DFT results

- Hg2Mg2S3Se (space group #25): GGA-PBEsol (remark: without LO-TO splitting) top optical phonon 351 cm⁻¹
- SrCu2Al3 (space group #191), in the unit cell of SrAg2Al3: GGA-PBEsol resistivity at 300 K 15.0 μΩ cm
- NbIr2 (space group #139): LDA energy of formation -0.15 eV per atom
- CuC2N2O2 (space group #2): GGA-PBEsol (remark: not the ground state) net moment 0.14 μB per atom
- Ag2CdTiS2Te2 (space group #42): PET-OMat-S (machine-learned potential) energy of formation -0.49 eV per atom
- Nb2O5 (space group Pmmn): MACE-MPA-0+D3(BJ) (machine-learned potential) highest zone-centre vibration of the computed cell 946.0 cm⁻¹
- AlB2N3 (space group Cm), -1% uniaxial strain along [100]: rev-vdW-DF2 volume 8.6 Å³ per atom
- Mg2ZnO3 (space group #139): r²SCAN (remark: doubtful) lattice thermal conductivity along the c axis at 300 K 14.36 W/(m K)